First-principles data

formula	symmetry	theory	mean imaginary part of the interband dielectric function from 800 to 2500 nm
BaPd8As4	I4/m	DFT (r2SCAN)	40
CaCoZnGa2	P4/mmm	DFT (r2SCAN)	11
Nb2VGe2	P4/mbm	DFT (r2SCAN)	45
MgCo2Al9	P6/mmm	DFT (r2SCAN)	33
CrSi2-type vanadium digermanide	-	DFT (r2SCAN)	26
CaInGa	C2/m	DFT (r2SCAN)	27
Zr4SnC2Bi	P-6m2	DFT (r2SCAN)	29
Sr2Al7Sn	P-4m2	DFT (r2SCAN)	22